DFT results

reaction Ru(tmm)(CO)3* → Ru(CH2C(CH)CH2)(CO)3* + H* on Ru(0001) precovered with 7.5 NH per nm², 1.59 nm² cell, tmm: trimethylenemethane by harmonic transition-state theory on r²SCAN+rVV10//rev-vdW-DF2 (remark: the same calculation in rev-vdW-DF2 missed its lab check on clean surfaces' barriers; may be too fast, as any rise to the separated fragments isn't counted) → base-10 logarithm of the forward reaction rate constant in s⁻¹ at 200 °C 9.0, base-10 logarithm of the forward reaction rate constant in s⁻¹ at 300 °C 9.7, base-10 logarithm of the forward reaction rate constant in s⁻¹ at 400 °C 10.3, log10 of the unblocked reaction probability per gas-surface encounter at 300 °C (no blocking by the layer) 0.0
loss of one H atom from adsorbed CH2NH2 to the Mo(321) surface, leaving CHNH2* and H* by harmonic transition-state theory on RPBE//rev-vdW-DF2 → base-10 logarithm of the forward reaction rate constant in s⁻¹ at 200 °C 3.0, base-10 logarithm of the forward reaction rate constant in s⁻¹ at 300 °C 4.7, base-10 logarithm of the forward reaction rate constant in s⁻¹ at 400 °C 5.8, log10 k_b (s⁻¹ per site, unit coverages) at 300 °C 3.1